SrSc2S4 (Cmcm) by DFT (r2SCAN) → formation energy -2.29 eV per atom
SnHSe2 (Pm) by r2SCAN+rVV10 → formation energy -0.20 eV per atom
CaIn6Ga2 (C2/m) by DFT (r2SCAN) → formation energy -0.13 eV per atom
Pd8Sb2As (C2/m) by DFT (r2SCAN) → formation energy -0.40 eV per atom
BiPtS (P213) by DFT (r2SCAN) → formation energy -0.36 eV per atom
Sr3Pd2Sb4 (C2/m) by r2SCAN+rVV10 → formation energy -0.94 eV per atom
Hf (Cmcm) by DFT (r2SCAN) → formation energy 0.05 eV per atom
CuP2 (C2/c) by DFT (r2SCAN) → formation energy -0.07 eV per atom [experiment: CuP2 (P21/c): formation enthalpy -0.419 eV/atom (298 K)]
CeMnSi (P4/nmm) by DFT (r2SCAN) → formation energy -0.59 eV per atom
Y6Si2TeSe3 (C2/m) by r2SCAN+rVV10 → formation energy -1.66 eV per atom
ScMn2C2 (Fddd) by DFT (r2SCAN) → formation energy -0.25 eV per atom
V4Ru3Pt2 (C2/m) by DFT (r2SCAN) → formation energy -0.33 eV per atom